DFT results

[PBEsol] intermetallic MoPtNi₂ [I4/mmm]: θD^el = 402.3 K
[PBEsol] TiAgZnIn [P4mm]: θD^el = 299.5 K
[PBEsol] InGaNSb [Pmn2₁]: θD^el = 265.0 K
[MACE-MPA-0 (machine-learned potential)] Ru3Co5Ni2 [Cm]: θD^el = 484.5 K
[PBEsol] CaLaS2 [P4/mmm]: θD^el = 370.6 K
[PBEsol] SrGaAlSe4 [P4/nbm]: θD^el = 236.9 K
[PBEsol] TaVWSi6 [Fmm2]: θD^el = 622.3 K
[PBEsol] calcium titanium nitride (CaTi₂N₃) [Immm]: θD^el = 721.1 K
[PET-OMat-S (machine-learned potential)] NiRu₃Co₄Si₃Ge [Pm]: θD^el = 439.6 K
[PET-OMat-S (machine-learned potential)] intermetallic Ca₄AgAu₂Bi [R3̄m]: θD^el = 169.7 K
[HSE06] KMgSbBr₄Cl₂ [C2]: θD^el = 137.1 K
[PBEsol] YNbN₂O [Pmc2₁]: θD^el = 483.9 K
[PBEsol] Ga5PSb4 [Imm2]: θD^el = 276.9 K
[PBEsol] B₄P₂AsSb [R3m]: θD^el = 712.4 K
[PET-OMat-S (machine-learned potential)] intermetallic RuCo₃Cu₄Au [Imm2]: θD^el = 337.4 K
[r2SCAN] BaSrNiF6 [P3m1]: θD^el = 360.9 K